First-principles data

crystal, case, method, remark, result
rutile polymorph of TiO₂, "(111) film at -3% biaxial strain, space group Cm, the ideal rutile cell's axes a ≤ b", PBEsol on r2SCAN+rVV10 geometries, not checked against measurements, "avg. Ti Born effective charge (BEC, aa component) 6.46 e; average Born dynamical charge of Ti along b 6.46 e; average c-axis Born charge of titanium 7.49 e; avg. O Born effective charge (BEC, aa component) -3.23 e; average Born dynamical charge of O along b -3.23 e; average c-axis Born charge of oxygen -3.74 e"
aqueous-phase Si–O bond scission via O-attack of NH₂OH on the SiO₂ model cluster SiF₃-OSi(OH)₃, "3 further explicit waters, etchant at 1 mol/L, associative path", LC-ωPBE-D3(BJ)/SMD//B3LYP-D4, this method missed its lab check, "complexation free energy at 25 °C (reactant complex minus separated reactants) 12.9 kJ mol⁻¹; free energy of TS1 (Si–O formation with H transfer) relative to the isolated reactants at 25 °C 21.0 kJ mol⁻¹; relative Gibbs energy of intermediate 1 (adduct, 25 °C, separated reactants = 0) -24.5 kJ mol⁻¹; Gibbs free energy of TS2 (Si–O bond formation) relative to the separated reactants at 25 °C 1.0 kJ mol⁻¹; Gibbs energy ΔG of the 2nd intermediate (addition complex) relative to the infinitely separated reactants at 25 °C -20.3 kJ mol⁻¹; G_rel of TS3 (breaking Si···O bond, 2 H transfers, zero at separated reactants, 25 °C) 17.7 kJ mol⁻¹"
splitting of chemisorbed Cu(CH₃) into a copper adatom and adsorbed CH₃ on Cu(111), -, harmonic transition-state theory on rev-vdW-DF2, this method missed its lab check on barriers, "lg(k_fwd/s⁻¹) at 200 °C 6.7; lg(k_fwd/s⁻¹) at 300 °C 7.7; lg(k_fwd/s⁻¹) at 400 °C 8.3; log10(k_rev/s⁻¹) at 300 °C, per site at unit coverages 10.4"
low-density a-InGaZnO₄ (ρ = 5.24 g/cm³), "O atom (bonded to 2 In and 2 Zn; 3.75 Å from the defect) at an O vacancy (charge +2; the missing O was bonded to 1 In, 1 Ga and 1 Zn; nearest metals In at 2.6 Å, Zn at 2.9 Å and Zn at 3.4 Å)", HSE06 on r2SCAN geometries, such values missed their lab check; a learned potential made the glass; includes a lasting rearrangement of the glass, ¹⁷O quadrupolar coupling constant C_Q 3.40 MHz
the aqueous cleavage of the Si-O bond of Si(OH)2-O in the ring Si(OH)2O(SiH2O)3 (a cluster model of SiO2) by HF, "3 further explicit waters, etchant at 1 mol/L, associative path", ωB97M-V/C-PCM//B3LYP-D4, this method missed its lab check, ΔG(separated reactants → product complex) at 25 °C 11.9 kJ mol⁻¹
COOH(ads) → CO(ads) + OH(ads) on ε-TaN(101̄1) (N termination), -, harmonic transition-state theory on rev-vdW-DF2, this method missed its lab check on barriers, "lg(k_fwd/s⁻¹) at 200 °C 7.0; lg(k_fwd/s⁻¹) at 300 °C 8.1; lg(k_fwd/s⁻¹) at 400 °C 8.9; log10(k_rev/s⁻¹) at 300 °C, per site at unit coverages -0.8"
van der Waals stack of two identically oriented H-MoTe₂ monolayers arranged as AbA BcB, "sites lettered from the bottom, anions in capitals, doped by two symmetric gates, carriers at 300 K, atoms held fixed", r2SCAN+rVV10, not checked against measurements; rough if the carriers fill a light pocket, Fermi level measured upward from the valence band edge for a 2D hole concentration of 3×10¹³ cm⁻² -1 meV; Fermi level measured upward from the valence band edge for a 2D hole concentration of 1×10¹³ cm⁻² 28 meV; Fermi level measured upward from the valence band edge for a 2D hole concentration of 0.3×10¹³ cm⁻² 57 meV; μ − E_CBM at an areal electron density of 0.3×10¹³ cm⁻² -54 meV; μ − E_CBM at an areal electron density of 1×10¹³ cm⁻² -26 meV; μ − E_CBM at an areal electron density of 3×10¹³ cm⁻² 0 meV
gas-phase fragmentation of the ReO₂Br⁻ anion to ReOBr⁻ and atomic oxygen, -, ωB97M-V//ωB97X-D3(BJ), not checked against measurements, D(0 K) 7.04 eV
gas-phase ion-pair formation e⁻ + Ir(Me-amd)(CO)2 → Ir(Me-amd)(CO)⁻ (rearranged) + CO⁺ + e⁻, "Me-amd: N,N'-dimethylacetamidinato", PBE0-D3(BJ)//ωB97X-D3(BJ), not checked against measurements, thermodynamic threshold energy at 0 K 15.73 eV
reaction Ru(Cp)* → Ru(cyclo[CCHCHCHCH])* + H* on Ru(0001) precovered with 3.9 O per nm², 1.02 nm² cell, optB88-vdW//rev-vdW-DF2, the same calculation in rev-vdW-DF2 missed its lab check on clean surfaces' barriers, "energy barrier for the surface reaction from the adsorbed initial state 1.08 eV; E_a of the reverse step, with the products adsorbed apart as the reference 0.35 eV; coverage-induced shift of the transition-state energy from its clean-surface value, both relative to the gas phase 0.54 eV"
zinc-blende gallium(III) arsenide, "arsenic vacancy (VAs), net spin 0 μB at charge +3 and 1 μB at charge +2", DFT-HSE06, "one charge is never the lowest (negative U); other motions may carry the capture; such barriers missed their lab check, and real ones can be far lower", "ΔE_b for e⁻ capture (Marcus), initial charge state +3 0.34 eV"
dissociation of adsorbed CH₃I into adsorbed CH₃ and I on Mo/N-terminated β-Mo₂N(001), -, rev-vdW-DF2, -, "C-I bond length in the transition state (breaking bond) 2.62 angstrom; absolute value of the transition-state imaginary frequency, frozen slab 156 1/cm; transition-state net Bader charge of the adsorbate -0.37 e; ΔZPE‡ (forward) -0.06 eV"